Simulation summary

4H-polytype SiC(0001) with every topmost Si atom bearing one OH, ordered monolayer of the aminosilane C10H12F5NSi (O-H* + R-SiMe2(NMe2) → O-SiMe2R* + HNMe2, R = pentafluorophenyl), grafting density 2.44 molecules/nm², 1 per simulation cell | optB88-vdW on rev-vdW-DF2 geometries (remark: this kind of calculation missed its lab check; on the hexagonally stacked one of this polytype's two terraces; such changes were mostly too negative; the uncoated slab has two close forms, which differ in work function) | coating-induced vacuum level shift without band bending: 0.80 eV
the reaction Ir(C2H4)2(Cp)* → Ir(C2H4)(Cp)* + C2H4* on Ir(211) | harmonic transition-state theory on r2SCAN+rVV10//rev-vdW-DF2 (remark: the same calculation in rev-vdW-DF2 missed its lab check on barriers; it probably has a faster way to split; only an estimate, as no saddle converged; further bonds break past the saddle) | log10 of the reactive uptake coefficient per gas-surface collision at T = 300 °C: 0.0
amorphous indium gallium oxide with an atomic In:Ga ratio of 1:1, Ga atom (bonded to 4 O; to 5 O without the defect; 2.86 Å from the defect) at interstitial H (charge -1; as H on metal; nearest metals Ga at 1.5 Å, Ga at 2.6 Å, Ga at 2.9 Å, In at 2.9 Å and Ga at 3.0 Å) | DFT-r2SCAN (remark: such values missed their lab check; a learned potential made the glass; usually not the lowest form at this charge; includes a lasting rearrangement of the glass) | ⁷¹Ga quadrupole coupling C_Q (eQV_zz/h): 14.3 MHz | asymmetry ηQ of the quadrupole coupling tensor: 0.79
monoclinic HfO2 (space group P21/c), C on O's site next to Sc on Hf's site, charge +1, spin 1, on the O site with 3 Hf at a mean 2.08 Å, about C1 symmetry, nucleus: Hf with 6 O at 2.04 to 2.27 Å and 1 C at 2.46 Å, 2.46 Å from the atom with the most spin | PBEsol on HSE06 geometries (remark: the ground state is unsure) | net spin within the atom's Voronoi cell: 0.098 electrons
amorphous In-Ga-Zn-O (In:Ga:Zn = 3:2:1), In atom (bonded to 6 O; 3.66 Å from the defect) at an O vacancy holding one H (charge +1; as H on metal; the missing O was bonded to 1 In, 1 Ga and 1 Zn; nearest metals Ga at 1.7 Å, In at 2.0 Å, Zn at 3.2 Å, Ga at 3.2 Å and In at 3.7 Å) | LAK on r2SCAN geometries (remark: such values missed their lab check, which had only other elements; a learned potential made the glass; includes a lasting rearrangement of the glass) | ¹¹⁵In nuclear quadrupole coupling constant (C_Q): -364 MHz
amorphous In-Ga-Zn-O (In:Ga:Zn = 4:1:1), In atom (bonded to 6 O at 2.15 to 2.24 Å), sample 6, generated by quenching, no defect introduced | r2SCAN with semicore states (remark: such values missed their lab check, which had only other elements; a learned potential made the glass) | ¹¹⁵In nuclear quadrupole coupling constant (C_Q): 90 MHz
single C atom inserted into amorphous Ir45Ta55, in one cell, at the highest saddle of the easiest endless path, with nearby atoms Ta 2.05, Ir 2.06, Ta 2.08, Ta 2.16 Å away, without zero-point energy | RPBE on rescaled r2SCAN geometries (remark: not checked against measurements; for H in metallic glasses such barriers are mostly above the measured ones; a learned potential made the glass) | permeation barrier per C atom with respect to diamond: 1.44 eV | diffusion barrier: 3.13 eV
β-silicon nitride (space group P63/m), C atom occupying a Si lattice site adjacent to a C atom occupying a Si lattice site, lowest formation energy configuration for each q | DFT-HSE06 (remark: the pair may not be bound; its two charges lie on unlike sites or axes; not checked against measurements) | (0/2-) thermodynamic transition level above the valence band edge: 3.21 eV | pressure derivative of the (0/-2) level position above the valence-band maximum: 6 meV/GPa | pressure coefficient of the depth of the (0/-2) charge transition level below the conduction band edge: 7 meV/GPa
a-Si:H with 10 at.% H (H12Si108 model), reaction Si-Si + CH3OH → Si-OCH3 + H-Si of one molecule with one Si-Si bond, at one reaction site screened for a low transition-state energy, with a 2.47 Å bond, first shell of attacked Si: 4 Si, of leaving Si: 4 Si at 102°, 104° and 135° from that bond | r2SCAN+rVV10 (remark: a learned potential made the glass; other bonds change too; some cells of the glass have a lower form; the highest of 3 saddles) | zero-point correction to ETS, with the free gas and the empty glass as reference: -0.13 eV
CuAu-ordered GaAlAs2, Pt interstitial, chemically ordered alloy, elemental reservoirs (Δμi = 0 for all species) | rev-vdW-DF2 with HSE06 band edges (remark: a lower state may be missing; not checked against measurements) | defect formation energy at mid-gap: 1.63 eV | lowest-formation-energy charge state at midgap: 0.00 e
6-layer WS2 in AbA BcB CaC BcB CaC AbA stacking, sites labeled bottom to top, uppercase for anions and lowercase for cations | r2SCAN+rVV10 | cell parameter a (kept at the isolated-layer value): 3.173 Å | electrostatic potential jump from the vacuum below to the vacuum above: -162.6 mV | out-of-plane 2D polarization (positive upward): -1.44 pC/m
HfZrO4 (space group Pc), C on O's site next to Ta on Hf's site, an ordered alloy, in its lowest form at each charge | DFT-HSE06 (remark: not checked against measurements) | change in charged-state formation energy at EF = VBM, q = -3, hydrostatic ΔV/V = -1.5%: 203 meV | change in charged-state formation energy at EF = VBM, q = -3, hydrostatic ΔV/V = +1.5%: -190 meV | change in defect formation energy at -2% biaxial strain in the (001) plane for charge state -3, with the Fermi level at the VBM: 146 meV | change in defect formation energy at +2% biaxial strain in the (001) plane for charge state -3, with the Fermi level at the VBM: -247 meV | change in defect formation energy at -1% strain under uniaxial stress along [100], charge state -3, Fermi level at the VBM: -14 meV | change in defect formation energy at +1% strain under uniaxial stress along [100], charge state -3, Fermi level at the VBM: 4 meV
the aqueous cleavage of the Sn-O bond of Sn(OH)3-OIn(OH)2(H2O) (a cluster model of an oxide of In, Ga, Zn or Sn, such as IGZO or ITO) by water, 3 further explicit waters, in pure water, hydrolysis | ωB97M-V/SMD//B3LYP-D4 (remark: this method missed its lab check; includes the metal's uptake of water; the metal may hold too few waters; forms with a further bridge, which can be much lower, were left out) | electronic energy of the Sn–O bond-breaking TS with respect to the isolated reactants: -107.8 kJ/mol | electronic energy change from the isolated reactants to the product complex: -118.3 kJ/mol
Ru(0001) + 1/4 ML O (hcp hollows, 2×2), band of the Ru-O stretch of O bonded to three Ru and Ti (the lower in wavenumber of 2 such; 2 modes per cell) at the reacting site after the step Ti(NMe2)4 → Ti(NMe2)3* + NMe2*, computational cell 1.0 nm² in area | rev-vdW-DF2 (remark: the product may have lower forms) | ⟨d⟩ of the stretching bonds: 2.096 Å
C dangling bond (backed by three C) near the SiO2/diamond(111) interface, 0.7 Å into the diamond from interface 1, total charge 0, reaction: C• + HF → C-F + H | LC-ωPBE (remark: one path at one site in one model; not checked against measurements) | energy change from the isolated neutral dangling bond and gaseous HF to the initial state: 0.00 eV | apparent reaction barrier measured from the isolated neutral dangling bond and gaseous HF: 3.44 eV | final-state energy relative to the isolated neutral dangling bond and gas-phase HF: 2.08 eV | total-energy change from separated reactants to separated products: 1.96 eV
V_Si near the SiO2/4H-SiC(1-100) interface, in 4H-SiC, 2.8 Å from interface 1, site coordinated by 4 C | DFT-HSE06 (remark: one site in one model; this method missed its lab check) | vertical -2-to--3 level measured from the valence band maximum of 4H-SiC: 3.26 eV | reorganization energy in the final charge state, q = -2 → -3: 0.37 eV | vertical -3-to--2 level measured from the valence band maximum of 4H-SiC: 2.55 eV | reorganization energy in the final charge state, q = -3 → -2: 0.34 eV | ΔQ = (Σ mi ΔR_i²)^½ between charge states -2 and -3: 0.9 amu^½ Å